DFT results

a shorted capacitor of wurtzite Al0.67Sc0.33N (0001) between Ta-ended TaN(111) electrodes, 8 cation planes thick, ordered alloy with zigzag chains of the rarer cation, rock-salt TaN strained to fit the film, abrupt single-domain model
functional: r2SCAN+rVV10
remark: not checked against measurements; the electrode is strained by up to 5.4%; a band edge is near the Fermi level in r2SCAN+rVV10, so carriers may spill into the film
out-of-plane electric field Ez inside the film (negative if antiparallel to P): -4.2 MV/cm

a shorted capacitor of wurtzite Al0.67Sc0.33N (0001) between Pt(111) electrodes, 8 cation planes thick, ordered alloy with zigzag chains of the rarer cation, fcc Pt strained to fit the film, abrupt single-domain model, with Si in place of all the outermost cations at its top interface, polarized toward the top interface
functional: RPBE on r2SCAN+rVV10 geometries
remark: not checked against measurements; an electrode reconstructed
out-of-plane electric field Ez inside the film (negative if antiparallel to P): 3.9 MV/cm

ferroelectric Pca2_1 Hf0.5Zr0.5O2(001) film sandwiched between Ti-terminated TiN(111) electrodes under short-circuit conditions, 8 cation planes across the film, ordered alloy, misfit taken up by straining the rock-salt TiN, abrupt single-domain approximation, P measured from cubic fluorite, 1/2 O inserted per terminal cation at the top interface, downward polarization
functional: LDA on r2SCAN+rVV10 geometries
remark: not checked against measurements; the film became distorted at an interface
out-of-plane electric field Ez inside the film (negative if antiparallel to P): -0.7 MV/cm

P4mm BaTiO3(001) slab between two RuO2-terminated SrRuO3(001) electrodes held at the same potential, tFE = 21 cation layers, BaO-terminated, cubic perovskite SrRuO3 strained to the FE lattice, sharp interfaces, single domain
functional: TASK on r2SCAN+rVV10 geometries
remark: not checked against measurements; sensitive to spin; a band edge is near the Fermi level in r2SCAN+rVV10, so carriers may spill into the film
out-of-plane electric field Ez inside the film (negative if antiparallel to P): -2.3 MV/cm

wurtzite GaN(0001) capacitor with B-terminated TiB2(0001) electrodes under short-circuit boundary conditions, 8 cation planes in the film, lattice mismatch taken up by straining the AlB2-type TiB2, sharp-interface monodomain model
functional: RPBE on r2SCAN+rVV10 geometries
remark: not checked against measurements; the electrode is strained by up to 5.2%; carriers spilled into the film in r2SCAN+rVV10, so barriers and fields reflect a pinned band edge, not the interface
out-of-plane electric field Ez inside the film (negative if antiparallel to P): 7.5 MV/cm

(001)-oriented ferroelectric PbTiO3 film (P4mm) sandwiched between short-circuited TiN(001) electrodes, 16 cation planes thick, ending in TiO2 below and PbO above, rock-salt TiN strained to fit the film, abrupt single-domain model, polarized toward the top interface
functional: RPBE on r2SCAN+rVV10 geometries
remark: not checked against measurements; the electrode is strained by up to 8.1%; sensitive to the k-mesh; carriers spilled into the film in r2SCAN+rVV10, so barriers and fields reflect a pinned band edge, not the interface
out-of-plane electric field Ez inside the film (negative if antiparallel to P): -0.6 MV/cm

a shorted capacitor of polar (Pca21) Hf0.5Zr0.5O2 (001) between W(110) electrodes, 8 cation planes thick, ordered alloy, at +1% biaxial strain, bcc W strained to fit the film, abrupt single-domain model, polarization counted from cubic fluorite
functional: r2SCAN+rVV10
remark: not checked against measurements
out-of-plane electric field Ez inside the film (negative if antiparallel to P): 1.7 MV/cm

ferroelectric Pca2_1 HfO2(001) film sandwiched between Ta-terminated TaN(111) electrodes under short-circuit conditions, abrupt monodomain MFM stack, ferroelectric of 8 cation layers, rs-TaN strained to its lattice, P with respect to cubic fluorite
functional: r2SCAN+rVV10
remark: not checked against measurements; an electrode reconstructed
out-of-plane electric field Ez inside the film (negative if antiparallel to P): 3.8 MV/cm

tetragonal BaTiO3(001) thin film (space group P4mm) with platinum (001) top and bottom electrodes shorted together, 21 cation planes thick, ending in BaO, fcc Pt strained to fit the film, abrupt single-domain model
functional: r2SCAN+rVV10
remark: not checked against measurements
out-of-plane electric field Ez inside the film (negative if antiparallel to P): 1.1 MV/cm

a shorted capacitor of tetragonal (P4mm) BaTiO3 (001) between Ru-ended RuAl(001) electrodes, 16 cation planes thick, ending in TiO2 below and BaO above, CsCl-type RuAl strained to fit the film, abrupt single-domain model, polarized away from the top interface
functional: r2SCAN+rVV10
remark: not checked against measurements; the electrode is strained by up to 5.9%; carriers spilled into the film in r2SCAN+rVV10, so barriers and fields reflect a pinned band edge, not the interface
out-of-plane electric field Ez inside the film (negative if antiparallel to P): 0.2 MV/cm

a shorted capacitor of wurtzite AlN (0001) between Pt(111) electrodes, 8 cation planes thick, fcc Pt strained to fit the film, abrupt single-domain model
functional: LDA on r2SCAN+rVV10 geometries
remark: not checked against measurements; an electrode reconstructed
out-of-plane electric field Ez inside the film (negative if antiparallel to P): -0.3 MV/cm

tetragonal PbTiO3(001) thin film (space group P4mm) with platinum (001) top and bottom electrodes shorted together, TiO2-terminated film of 17 cation planes under -3% biaxial strain, fcc Pt electrodes coherently strained to the film, sharp interfaces, monodomain
functional: r2SCAN+rVV10
remark: not checked against measurements
out-of-plane electric field Ez inside the film (negative if antiparallel to P): 0.5 MV/cm

ferroelectric Pca2_1 Hf0.5Zr0.5O2(001) film sandwiched between B-terminated TiB2(0001) electrodes under short-circuit conditions, 8-cation-layer film, cation-ordered, TiB2 electrodes (AlB2 structure) strained to the film's lattice, monodomain, sharp interfaces, polarization referenced to the cubic fluorite phase
functional: LDA on r2SCAN+rVV10 geometries
remark: not checked against measurements
out-of-plane electric field Ez inside the film (negative if antiparallel to P): 3.2 MV/cm

ferroelectric Pca2_1 Hf0.5Zr0.5O2(001) film sandwiched between Rh(111) electrodes under short-circuit conditions, ferroelectric: ordered alloy, 8 cation layers, single domain, electrodes: FCC Rh strained to the ferroelectric, interfaces: abrupt, polarization reference: cubic fluorite
functional: RPBE on r2SCAN+rVV10 geometries
remark: not checked against measurements; the electrode is strained by up to 5.4%
out-of-plane electric field Ez inside the film (negative if antiparallel to P): 1.4 MV/cm

wurtzite-phase Al0.67Sc0.33N(0001) layer between two aluminum (111) contacts held at the same potential, 8 cation planes thick, ordered alloy with zigzag chains of the rarer cation, fcc Al strained to fit the film, abrupt single-domain model, with 1/3 N removed for each outermost cation at its top interface, polarized toward the top interface
functional: PBEsol on r2SCAN+rVV10 geometries
remark: not checked against measurements; an electrode reconstructed
out-of-plane electric field Ez inside the film (negative if antiparallel to P): -1.9 MV/cm

wurtzite-phase GaN(0001) layer between two copper (111) contacts held at the same potential, tFE = 8 cation layers, Cu (FCC) strained to match the FE, single domain, abrupt metal/FE interfaces
functional: RPBE on r2SCAN+rVV10 geometries
remark: not checked against measurements
out-of-plane electric field Ez inside the film (negative if antiparallel to P): 0.5 MV/cm